{"formula": "Mg2SiO4", "sg": "I-42d", "xc": "r²SCAN", "α_e": 2.73, "polaronic binding energy of a conduction electron [meV]": 172, "polaron-renormalized electron effective mass [mₑ]": 0.72, "hole Fröhlich parameter α_h": 10.8, "effective LO phonon energy ħω_LO [meV]": 61}
{"formula": "Al4CaS7", "sg": "Pmn21, No. 31", "xc": "r²SCAN", "α_e": 1.82, "polaronic binding energy of a conduction electron [meV]": 79, "polaron-renormalized electron effective mass [mₑ]": 1.1, "effective LO phonon energy ħω_LO [meV]": 42}